First-principles data

- aluminum nitride (10-10) grown on iridium oxide (110): r2SCAN+rVV10 (remark: an idealized interface; this method failed its lab check) high-frequency (clamped-ion) inverse interface capacitance 1.4 m²/F, added EOT (electronic response only) 0.5 Å
- SrPd5(0001)/titanium disulfide (0001) Schottky contact: r2SCAN+rVV10 with HSE06 band edges (remark: this method failed a lab check: a barrier's change between two metals on one substrate) n-type barrier height 0.25 eV, p-type barrier height 0.36 eV
- Cu3VS4(110) with a calcium metaniobate (010) overlayer: r2SCAN+rVV10 with HSE06 band edges valence band offset of CaNb2O6 with respect to Cu3VS4 -3.26 eV, conduction band offset of CaNb2O6 with respect to Cu3VS4 0.02 eV
- erbium oxyselenide (01-11) grown on Ga2AsP(100) [zincblende (110)]: r2SCAN+rVV10 work of separation 0.90 J m-2, shortest interatomic distance across the interface 2.03 Å, interface dipole potential step ΔV -1.23 eV
- Pmn21 Cu2MgSiS4(010) on I-42d AgGaTe2(103): r2SCAN+rVV10 work of separation 0.26 J m-2, shortest interatomic distance across the interface 2.55 Å, interface dipole potential step ΔV 0.00 eV
- monolayer InSe on Ti2CCl2: r2SCAN+rVV10 with HSE06 band edges (remark: this method failed a lab check: a barrier's change between two contacts, against spectra) n-type barrier height 0.856 eV, p-type barrier height 1.556 eV
- Ti-terminated calcium titanate (010) with a tin(100) overlayer: r2SCAN+rVV10 vertical distance across the interface 2.43 Å
- Ta0.8Ga0.2O2.3 in contact with 4H-SiC: r2SCAN with hybrid band edges (remark: a learned potential made the glass) valence band discontinuity (hole barrier) 2.208 eV
- Ge0.78125Si0.21875/Si0.65625Ge0.21875Sn0.125 heterostructure, (001) orientation, at the in-plane lattice constant of Ge0.78125Si0.21875: HSE06+SOC conduction band offset of Si0.65625Ge0.21875Sn0.125 with respect to Ge0.78125Si0.21875 -0.278 eV, valence band offset of Ge0.78125Si0.21875 with respect to Si0.65625Ge0.21875Sn0.125 0.149 eV, theoretical band gap Eg of Ge0.78125Si0.21875 0.933 eV, theoretical band gap Eg of Si0.65625Ge0.21875Sn0.125 0.804 eV
- Ti-terminated titanium silicon carbide (0001) with a titanium nitride (001) overlayer: r2SCAN+rVV10 work of separation 2.88 J m-2, Wad (capped at 2γ_metal) 2.88 J m-2, Young–Dupré contact angle 52 °, vertical distance across the interface 2.15 Å
- CdZnTe2(100) [zincblende (110)] with a lanthanum hafnate (110) overlayer: r2SCAN+rVV10 with HSE06 band edges valence band offset of La2Hf2O7 with respect to CdZnTe2 -2.52 eV, conduction band offset of La2Hf2O7 with respect to CdZnTe2 1.85 eV
- SiO2(amorphous)/HfO2(largely crystalline) with a layer of 75% Tm–25% C mixed oxide: r2SCAN with HSE06's opening (remark: a learned potential made the glass; 4f levels left out) theoretical bandgap (slab calculation) 4.834 eV
- Nb3Te(110) grown on indium oxide (110): r2SCAN+rVV10 (remark: this method failed a lab check: work of separation) work of separation 3.63 J m-2
- barium ditelluride (100) grown on Cu2CdSnTe4(101): r2SCAN+rVV10 work of separation 0.71 J m-2, shortest interatomic distance across the interface 2.84 Å, interface dipole potential step ΔV -0.75 eV
- gallium antimonide (001) with a rhodium overlayer: r2SCAN with HSE06 band edges (remark: this method failed a lab check: a barrier's change between two contacts on one III–V crystal; this method failed a lab check: a barrier's change between two nitrides or other such compounds on Si or Ge) n-type barrier height 0.43 eV, p-type barrier height 0.11 eV
- Al0.7La0.3O1.5 in contact with gallium nitride: r2SCAN with hybrid band edges (remark: a learned potential made the glass; this method failed a lab check: barrier for electrons) conduction band discontinuity (Al0.7La0.3O1.5 relative to GaN) 2.44 eV
- Fd-3m Bi2Ru2O7(111) on Fm-3m Yb(111): r2SCAN+rVV10 shortest interatomic distance across the interface 2.16 Å
- zinc oxide (10−10) with a nickel(001) overlayer: r2SCAN+rVV10 vertical distance across the interface 1.85 Å
- platinum(111)/cubic germanium telluride (111) Schottky contact: r2SCAN+rVV10 with HSE06 band edges (remark: this method failed a lab check: a barrier's change between two metals on one substrate) n-type barrier height 0.33 eV, p-type barrier height -0.05 eV
- alumina–CoPd interface: r²SCAN (remark: a learned potential made the glass; this method failed a lab check: effective work function on HfO₂) effective work function 4.820 eV
- tin monosulfide/zirconium disulfide heterobilayer: HSE06 with r2SCAN's spin-orbit shift (remark: unreliable, as it has next to no gap) theoretical band gap Eg of ZrS2 1.981 eV, theoretical band gap Eg of SnS 2.126 eV
- YPt2(100) grown on zirconium monosilicide (010): r2SCAN+rVV10 work of separation 3.72 J m-2, shortest interatomic distance across the interface 2.47 Å, ΔΦ (YPt2 relative to ZrSi) -0.07 eV
- FeCo(110) grown on molybdenum trioxide (100): r2SCAN+rVV10 shortest interatomic distance across the interface 1.92 Å, interface dipole potential step ΔV -1.47 eV
- zirconia–crystalline Mo3VN4 interface: r²SCAN (remark: a learned potential made the glass; this method failed its lab check) effective work function 3.970 eV